Computed values

## amorphous InGaZnO4 (cooled at 3 K/ps), Zn atom (bonded to 4 O; 2.67 Å from the defect) at interstitial H (charge +1; as a hydroxyl; nearest metals Zn at 2.4 Å, Zn at 2.4 Å, In at 2.6 Å, Zn at 2.7 Å and In at 2.9 Å)
HSE06 on r2SCAN geometries results
remark: such values missed their lab check; a learned potential made the glass
⁶⁷Zn C_Q: 20.4 MHz